| Formula | Case | Method | Remark | Result |
|---|---|---|---|---|
| In solute at the Σ5(310)[001] STGB in fcc Rh | replacing Rh at the most compressed boundary site, coverage of one solute atom per 0.91 nm² | r²SCAN | this method missed its lab check | segregation energy ΔE_seg from a bulk Rh substitutional site (negative if bound) -0.08 eV |
| Ti at the coincidence interface of Rh(111) with Ti(0001) | one solute atom per 1.00 nm², matched at 16:13 surface cells, rotated by 13.9°, Ti strained by 1.6% and 1.6% | RPBE | not checked against measurements; an idealized interface, with no sites tried inside the Ti | lowest segregation energy, referenced to a substitutional site in bulk Rh (negative values favour segregation) 0.15 eV |